Simulation summary

ScRuPdAl [Pmmm]
functional: r²SCAN
heat of formation: -0.87 eV atom⁻¹

ScZrGa [Fmmm]
functional: r²SCAN
heat of formation: -0.46 eV atom⁻¹

TlMnSbCl6 [P312]
functional: r²SCAN+U+rVV10
heat of formation: -1.22 eV atom⁻¹

Ba3FeF9 [Pnma]
functional: r²SCAN+U
heat of formation: -3.74 eV atom⁻¹

CaRhPt [Imma]
functional: r²SCAN
heat of formation: -0.79 eV atom⁻¹

Ti2RhSi2 [P4/mbm]
functional: r²SCAN
heat of formation: -0.93 eV atom⁻¹

YSeI [Pmmn]
functional: r²SCAN+rVV10
heat of formation: -1.95 eV atom⁻¹

Zr6ZnGa5 [Immm]
functional: r²SCAN
heat of formation: -0.53 eV atom⁻¹